First-principles data

vdW-DF-cx gives Zn_Cu in LaCu2Sb2S2O4 (No. 69) (site fraction 1/6) (remark: doubtful: it includes the strain energy of another functional's geometry) a substitution energy of -1.00 eV. DFT-PBEsol predicts that Hf_Mo in Nb2TiMoC4 (No. 119) (site fraction 1/4) has a substitution energy of -2.12 eV. DFT (LDA) gives S_Te (6-fold site) in K2Te3 (No. 62) (site fraction 1/24) (remark: doubtful: it includes the strain energy of another functional's geometry) a substitution energy of -0.02 eV. r2SCAN+rVV10 gives Li_Na in NaNiSO4F (No. 15) (site fraction 1/4) (remark: not the ground state; doubtful: it includes the strain energy of another functional's geometry) a substitution energy of 0.06 eV. DFT-r2SCAN gives Mn_Fe in Ba3NbFe2O9 (No. 164) (site fraction 1/4) a substitution energy of -1.88 eV. vdW-DF3-opt2 gives Br_S (site 1 of 2) in ordered CdS0.5Se0.5 (No. 2) (site fraction 1/9) (remark: doubtful: it includes the strain energy of another functional's geometry) a substitution energy of -0.76 eV. DFT-HSE06 predicts that Se_P in ordered Sc3PTe1.5S0.5 (No. 2) (site fraction 1/6) has a substitution energy of 0.09 eV. DFT-HSE06 predicts that Ni_Rh in RhCoCuAl3 (No. 5) (site fraction 1/4) has a substitution energy of 1.12 eV. HSE06+D3(BJ) predicts that Sn_Sb (3-fold site) in YSb4Te7 (No. 164) (site fraction 1/12) has a substitution energy of -1.23 eV. DFT (LDA) gives Sb_S in Cu3AsS4 (No. 215) (site fraction 1/16) (remark: doubtful: it includes the strain energy of another functional's geometry) a substitution energy of 1.54 eV. DFT-PBEsol predicts that Nb_Hf in a sheet of ordered Hf0.5Ti0.5S2 (site fraction 1/6) (remark: doubtful) has a substitution energy of 1.65 eV. DFT-HSE06 predicts that Tl_Sn in rock-salt SnTe (No. 225) (site fraction 1/16) (remark: doubtful: it includes the strain energy of another functional's geometry) has a substitution energy of -0.20 eV.